According to r2SCAN, Ba3InRu2O9 (P6_3/mmc, #194) has a Pugh's ratio B/G of 2.25, a longitudinal sound velocity vL of 5.58 km s⁻¹, a transverse elastic wave velocity vt of 2.95 km s⁻¹, a mean sound velocity vm of 3.30 km s⁻¹, a T_Debye of 406 K and a minimum phonon thermal conductivity of 1.1 W/m-K.

According to r²SCAN+rVV10, RbAgZnSe2 (Cmme) has an average Bader volume per Rb atom of 29.2 Å3, an average Bader volume per Ag atom of 23.9 Å3, an average Bader volume per Zn atom of 13.9 Å3 and an average Bader volume per Se atom of 33.9 Å3.

At the r2SCAN level, Ag5ZnAl6 (Cmmm) shows a mean atomic volume of 16.4 Å³/atom.

According to r2SCAN, CuZnSb2 (Amm2, #38) has an absorption cross section per particle volume (C_abs/V) for a small sphere immersed in water, 400 to 700 nm of 17 μm²/μm³ and an absorption cross section per particle volume (C_abs/V) for a small sphere immersed in water, 700 to 1350 nm of 2.5 μm²/μm³.